compound, symmetry, case, theory, result
ordered Ge₀.₈Si₀.₂C, Cm, +1.5% [010] uniaxial strain, DFT (r2SCAN), longest distance from Ge to its first shell of neighbours 2.022 Å; mean transverse strain -0.296 %
ordered WSi₁.₅Ge₀.₅, Amm2, -2.4% [100] uniaxial strain, DFT (r2SCAN), longest distance from Ge to its first shell of neighbours 2.657 Å; mean transverse strain 0.353 %
YNiGe2, Cmcm, +2% biaxial strain in the (010) plane, DFT (r2SCAN), longest distance from Ge to its first shell of neighbours 2.498 Å; strain normal to the (010) plane -2.180 %
AuGe₂Sr, Cmcm, -1% isotropic strain within the (001) plane, DFT (r2SCAN), longest distance from Ge to its first shell of neighbours 2.668 Å; strain normal to the (001) plane 1.408 %
CaGeO3 wollastonite, P-1, +1.6% biaxial strain in the (001) plane, DFT (r2SCAN), longest distance from Ge to its first shell of neighbours 1.807 Å; strain normal to the (001) plane -1.236 %
GeMgO₃, P2₁/m, -3% [010] uniaxial strain, HSE06+D3, longest distance from Ge to its first shell of neighbours 1.760 Å; mean transverse strain 0.415 %
GeSiTi, Amm2, -1.5% isotropic strain within the (010) plane, DFT (r2SCAN), longest distance from Ge to its first shell of neighbours 3.225 Å; strain normal to the (010) plane 0.940 %
C54 TiGe2, Fddd, -, DFT (r2SCAN), longest distance from Ge to its first shell of neighbours 2.913 Å
Hg3GeO4, P1, +0.75% biaxial strain in the (100) plane, r2SCAN+D3(BJ), longest distance from Ge to its first shell of neighbours 1.783 Å; strain normal to the (100) plane -0.645 %
BaEuAg2Cu2Ge4, C222, +1% uniaxial strain along [001], DFT (PBEsol), longest distance from Ge to its first shell of neighbours 2.582 Å; mean transverse strain -0.315 %
Ce₃Ge₂Pt₄Si₂, Immm, 6 GPa, DFT (PBEsol), longest distance from Ge to its first shell of neighbours 2.440 Å; change in volume -4.163 %
ordered Sn₁.₅Ge₁.₅Cl₈, P1, +1.5% [100] uniaxial strain, r2SCAN+rVV10, longest distance from Ge to its first shell of neighbours 2.494 Å; mean transverse strain -0.341 %